Relaxed structures from a DFT study of HfCp(NMe2)3 adsorbed on bare Ir(111)

They can include metastable forms and reference structures, such as a clean host or a free molecule. Learned potentials proposed many of the starting structures, and made any amorphous part.

A slab (C11H23HfIr64N3), relaxed in r2SCAN+rVV10 with the first 32 atoms held:
102
Lattice="10.8437 0 0 -5.4218 9.3909 0 0 0 31" pbc="T T F"
Ir 0 1.565 5
Ir 2.711 1.565 5
Ir 5.422 1.565 5
Ir 8.133 1.565 5
Ir -1.355 3.913 5
Ir 1.355 3.913 5
Ir 4.066 3.913 5
Ir 6.777 3.913 5
Ir -2.711 6.261 5
Ir 0 6.261 5
Ir 2.711 6.261 5
Ir 5.422 6.261 5
Ir -4.066 8.608 5
Ir -1.355 8.608 5
Ir 1.355 8.608 5
Ir 4.066 8.608 5
Ir 1.355 0.783 7.213
Ir 4.066 0.783 7.213
Ir 6.777 0.783 7.213
Ir 9.488 0.783 7.213
Ir 0 3.13 7.213
Ir 2.711 3.13 7.213
Ir 5.422 3.13 7.213
Ir 8.133 3.13 7.213
Ir -1.355 5.478 7.213
Ir 1.355 5.478 7.213
Ir 4.066 5.478 7.213
Ir 6.777 5.478 7.213
Ir -2.711 7.826 7.213
Ir 0 7.826 7.213
Ir 2.711 7.826 7.213
Ir 5.422 7.826 7.213
Ir -1.35 2.349 9.38
Ir 1.366 2.345 9.383
Ir 4.081 2.354 9.382
Ir 6.782 2.351 9.39
Ir -0.001 4.716 9.412
Ir 2.726 4.696 9.392
Ir 5.435 4.701 9.425
Ir 8.127 4.681 9.377
Ir -4.068 7.047 9.448
Ir -1.361 7.037 9.421
Ir 1.346 7.023 9.406
Ir 4.082 7.034 9.403
Ir -5.389 9.37 9.418
Ir -2.702 9.374 9.409
Ir 0.014 9.387 9.364
Ir 2.72 9.38 9.389
Ir 5.415 1.519 11.53
Ir -0.013 1.589 11.55
Ir 2.72 1.605 11.526
Ir -1.355 3.892 11.543
Ir 2.689 6.265 11.543
Ir 1.356 8.621 11.542
Ir 8.148 1.544 11.557
Ir 1.365 3.909 11.55
Ir 6.807 3.856 11.645
Ir -2.754 6.197 11.567
Ir -1.333 8.646 11.629
Ir 4.049 8.618 11.559
Ir 4.073 3.905 11.657
Ir -0.013 6.265 11.716
Ir 5.384 6.281 11.672
Ir -4.057 8.681 11.748
C 4.81 4.237 13.599
C 6.196 3.659 13.731
C 5.054 5.714 13.772
N -0.149 6.38 13.835
H 3.184 0.961 13.939
Hf -2.248 7.315 13.864
N -3.845 8.945 13.869
H 1.555 1.676 14.04
H 6.292 2.609 14.004
H -0.984 4.441 14.048
H 4.205 6.297 14.122
H 1.013 8.134 14.085
H 1.922 6.616 14.196
H 5.099 8.062 14.208
C 2.174 0.817 14.338
H 4.055 3.806 14.273
H 0.755 4.52 14.315
H 10.573 0.417 14.416
C 0.968 7.102 14.448
C 6.961 4.622 14.515
C -0.19 5.059 14.479
C 6.296 5.814 14.553
C 5.71 8.877 14.578
H 7.913 4.398 14.981
H 6.573 6.68 15.147
H 2.227 0.802 15.433
H -0.916 9.005 15.435
H 0.856 7.1 15.538
H -0.358 5.18 15.558
H -4.958 8.757 15.656
N -2.119 7.338 15.946
C -1.296 8.469 16.322
H -3.168 5.759 16.853
H -0.411 8.17 16.904
H -1.848 9.207 16.924
C -2.549 6.616 17.119
H -1.691 6.242 17.701
H -3.136 7.253 17.8

A slab (C11H23HfIr64N3), relaxed in r2SCAN+rVV10 with the first 32 atoms held:
102
Lattice="10.8437 0 0 -5.4218 9.3909 0 0 0 31" pbc="T T F"
Ir 0 1.565 5
Ir 2.711 1.565 5
Ir 5.422 1.565 5
Ir 8.133 1.565 5
Ir -1.355 3.913 5
Ir 1.355 3.913 5
Ir 4.066 3.913 5
Ir 6.777 3.913 5
Ir -2.711 6.261 5
Ir 0 6.261 5
Ir 2.711 6.261 5
Ir 5.422 6.261 5
Ir -4.066 8.608 5
Ir -1.355 8.608 5
Ir 1.355 8.608 5
Ir 4.066 8.608 5
Ir 1.355 0.783 7.213
Ir 4.066 0.783 7.213
Ir 6.777 0.783 7.213
Ir 9.488 0.783 7.213
Ir 0 3.13 7.213
Ir 2.711 3.13 7.213
Ir 5.422 3.13 7.213
Ir 8.133 3.13 7.213
Ir -1.355 5.478 7.213
Ir 1.355 5.478 7.213
Ir 4.066 5.478 7.213
Ir 6.777 5.478 7.213
Ir -2.711 7.826 7.213
Ir 0 7.826 7.213
Ir 2.711 7.826 7.213
Ir 5.422 7.826 7.213
Ir 2.709 0.002 9.379
Ir 5.433 0.002 9.389
Ir 8.149 0.007 9.421
Ir 1.353 2.338 9.396
Ir 4.083 2.344 9.404
Ir 9.49 2.33 9.42
Ir 6.764 2.356 9.416
Ir 0.009 4.684 9.383
Ir 2.734 4.683 9.386
Ir 5.434 4.683 9.404
Ir 8.136 4.685 9.389
Ir -1.347 7.038 9.373
Ir 1.37 7.041 9.383
Ir 6.775 7.044 9.379
Ir 4.074 7.051 9.396
Ir 10.827 0.01 9.462
Ir 2.705 1.548 11.534
Ir -1.342 3.94 11.55
Ir 1.381 3.926 11.532
Ir 2.713 6.233 11.532
Ir -2.691 6.27 11.549
Ir -0.002 6.262 11.55
Ir 5.434 6.274 11.534
Ir -1.354 8.587 11.549
Ir 5.415 1.519 11.631
Ir 8.132 1.566 11.602
Ir 6.814 3.942 11.632
Ir -4.03 8.588 11.558
Ir 1.339 8.583 11.551
Ir 4.095 3.897 11.678
Ir 0.042 1.606 11.761
Ir 4.054 8.552 11.76
C 4.893 3.434 13.601
C 5.123 1.944 13.727
C 6.298 3.979 13.729
N 0.213 1.876 13.929
N 3.919 8.273 13.928
Hf 9.117 0.999 14.023
H 2.304 1.906 14.04
H 4.966 6.462 14.039
H 4.296 1.322 14.059
H -0.836 3.731 14.077
H 0.913 3.88 14.072
H 6.425 5.006 14.062
H 2.554 6.647 14.077
H 1.79 8.227 14.086
H 1.598 0.296 14.216
H 5.987 7.894 14.205
H 4.154 3.861 14.297
C 0.084 3.254 14.44
C 2.671 7.679 14.444
C 1.463 1.345 14.476
C 6.363 1.796 14.494
C 7.045 2.978 14.496
C 5.018 7.473 14.471
H 6.629 0.878 15.011
H 7.97 3.207 15.017
H 0.089 3.238 15.537
H 2.693 7.682 15.541
H 1.492 1.477 15.563
H 4.925 7.383 15.559
H 10.797 0.045 16.059
N 8.95 1.092 16.117
C 10.08 0.451 16.772
H 7.202 2.089 16.783
C 8.079 1.581 17.17
H -0.216 1.156 17.418
H 4.333 9.008 17.416
H 7.735 0.755 17.812
H 8.614 2.284 17.828

A slab (C11H23HfIr64N3), relaxed in rev-vdW-DF2 with the first 32 atoms held:
102
Lattice="10.9141 0 0 -5.4571 9.4519 0 0 0 31.2015" pbc="T T F"
Ir 0 1.575 5.032
Ir 2.729 1.575 5.032
Ir 5.457 1.575 5.032
Ir 8.186 1.575 5.032
Ir -1.364 3.938 5.032
Ir 1.364 3.938 5.032
Ir 4.092 3.938 5.032
Ir 6.821 3.938 5.032
Ir -2.729 6.302 5.032
Ir 0 6.302 5.032
Ir 2.729 6.302 5.032
Ir 5.457 6.302 5.032
Ir -4.092 8.664 5.032
Ir -1.364 8.664 5.032
Ir 1.364 8.664 5.032
Ir 4.092 8.664 5.032
Ir 1.364 0.788 7.26
Ir 4.092 0.788 7.26
Ir 6.821 0.788 7.26
Ir 9.55 0.788 7.26
Ir 0 3.15 7.26
Ir 2.729 3.15 7.26
Ir 5.457 3.15 7.26
Ir 8.186 3.15 7.26
Ir -1.364 5.514 7.26
Ir 1.364 5.514 7.26
Ir 4.092 5.514 7.26
Ir 6.821 5.514 7.26
Ir -2.729 7.877 7.26
Ir 0 7.877 7.26
Ir 2.729 7.877 7.26
Ir 5.457 7.877 7.26
Ir -1.36 2.364 9.441
Ir 1.373 2.361 9.442
Ir 4.107 2.372 9.443
Ir 8.178 4.712 9.439
Ir 0.012 9.449 9.424
Ir 2.737 9.441 9.448
Ir 6.826 2.366 9.451
Ir -0.002 4.748 9.474
Ir 2.743 4.727 9.453
Ir 5.47 4.732 9.486
Ir -4.096 7.095 9.511
Ir -1.37 7.083 9.484
Ir 1.352 7.07 9.467
Ir 4.107 7.08 9.463
Ir -5.426 9.433 9.48
Ir -2.722 9.435 9.47
Ir 5.45 1.53 11.604
Ir -0.014 1.601 11.625
Ir 2.738 1.617 11.598
Ir 8.201 1.554 11.632
Ir -1.365 3.918 11.619
Ir 1.373 3.936 11.625
Ir -2.775 6.237 11.647
Ir 2.706 6.307 11.618
Ir 1.365 8.678 11.617
Ir 4.076 8.674 11.634
Ir 4.098 3.932 11.726
Ir 6.849 3.878 11.72
Ir 5.419 6.321 11.747
Ir -1.343 8.707 11.705
Ir -0.012 6.306 11.789
Ir -4.086 8.74 11.825
C 4.833 4.262 13.682
C 6.211 3.662 13.817
C 5.094 5.738 13.859
N -0.145 6.427 13.921
Hf -2.247 7.385 13.94
H 3.175 0.998 14.02
N -3.873 9.009 13.96
H 1.522 1.688 14.14
H 6.296 2.602 14.081
H -1 4.487 14.139
H 4.248 6.336 14.215
H 1.027 8.188 14.164
H 1.937 6.658 14.293
H 5.146 8.09 14.299
C 2.164 0.833 14.43
H 4.062 3.836 14.354
H 0.753 4.553 14.406
H 10.631 0.393 14.525
C 0.976 7.152 14.538
C 6.999 4.617 14.587
C -0.195 5.104 14.572
C 6.35 5.826 14.624
C 5.752 8.915 14.676
H 7.96 4.378 15.046
H 6.641 6.696 15.221
H 2.227 0.815 15.534
H -0.919 9.124 15.539
H 0.856 7.159 15.636
H -0.36 5.23 15.659
H -4.978 8.787 15.761
N -2.105 7.428 16.034
C -1.297 8.571 16.424
H -3.135 5.811 16.922
H -0.404 8.274 17.013
H -1.865 9.3 17.04
C -2.53 6.684 17.2
H -1.662 6.319 17.789
H -3.138 7.307 17.89

A slab (C11H23HfIr64N3), relaxed in vdW-DF2 with the first 32 atoms held:
102
Lattice="11.2731 0 0 -5.6365 9.7628 0 0 0 32.2276" pbc="T T F"
Ir 0 1.627 5.198
Ir 2.818 1.627 5.198
Ir 5.637 1.627 5.198
Ir 8.455 1.627 5.198
Ir -1.409 4.068 5.198
Ir 1.409 4.068 5.198
Ir 4.227 4.068 5.198
Ir 7.045 4.068 5.198
Ir -2.818 6.509 5.198
Ir 0 6.509 5.198
Ir 2.818 6.509 5.198
Ir 5.637 6.509 5.198
Ir -4.227 8.949 5.198
Ir -1.409 8.949 5.198
Ir 1.409 8.949 5.198
Ir 4.227 8.949 5.198
Ir 1.409 0.814 7.499
Ir 4.227 0.814 7.499
Ir 7.045 0.814 7.499
Ir 9.864 0.814 7.499
Ir 0 3.254 7.499
Ir 2.818 3.254 7.499
Ir 5.637 3.254 7.499
Ir 8.455 3.254 7.499
Ir -1.409 5.695 7.499
Ir 1.409 5.695 7.499
Ir 4.227 5.695 7.499
Ir 7.045 5.695 7.499
Ir -2.818 8.136 7.499
Ir 0 8.136 7.499
Ir 2.818 8.136 7.499
Ir 5.637 8.136 7.499
Ir 1.416 2.431 9.745
Ir 9.865 2.434 9.743
Ir -2.81 4.875 9.721
Ir 4.231 7.319 9.748
Ir 5.656 0.015 9.756
Ir 4.233 2.439 9.778
Ir 7.028 2.434 9.772
Ir 0.003 4.91 9.765
Ir 2.824 4.876 9.771
Ir 5.632 4.867 9.758
Ir -4.209 7.332 9.779
Ir -1.404 7.331 9.803
Ir 1.376 7.313 9.793
Ir -5.604 9.737 9.795
Ir -2.813 9.744 9.775
Ir 2.817 9.752 9.754
Ir -0.022 1.645 12.008
Ir 2.751 1.624 11.975
Ir 8.475 1.613 12.011
Ir -1.427 4.043 11.974
Ir 1.389 4.056 11.995
Ir 7.089 4.098 11.984
Ir 2.818 6.52 12.005
Ir 5.611 6.512 11.986
Ir 4.21 8.943 12.018
Ir 1.424 8.969 12.013
Ir 5.651 1.663 12.135
Ir 4.207 4.091 12.123
Ir -2.88 6.45 12.07
Ir -1.366 9.066 12.083
Ir -0.013 6.456 12.222
Ir -4.244 8.931 12.246
C 5.266 2.215 14.325
Hf -1.911 7.949 14.331
C 4.305 3.363 14.366
H 3.248 3.213 14.541
N -0.234 6.381 14.453
N -4.072 8.79 14.502
H 4.914 1.245 14.648
H -1.549 4.698 14.6
H 6.157 6.952 14.682
H 2.292 1.017 14.788
H 1.345 7.782 14.803
H 0.534 0.857 14.931
C 6.51 2.747 14.857
H 0.149 4.319 14.932
C 5.007 4.475 14.912
H 1.832 6.087 14.923
H 5.137 8.38 14.927
H 7.415 2.172 14.989
C -0.635 5.076 15.059
H 4.563 5.436 15.124
C 1.026 6.798 15.142
C 6.131 7.952 15.11
C 1.493 0.373 15.153
C 6.355 4.102 15.16
H 7.133 4.758 15.524
H 0.522 9.698 15.824
H -0.807 5.218 16.137
H 1.592 0.267 16.239
H 0.862 6.824 16.226
H 6.28 7.884 16.197
N -1.32 8.725 16.213
C -0.146 9.485 16.659
H 5.204 0.682 17.116
H -2.965 7.68 17.078
C -2.119 8.308 17.378
H 0.431 8.925 17.412
H -2.529 9.168 17.932
H -1.515 7.721 18.089
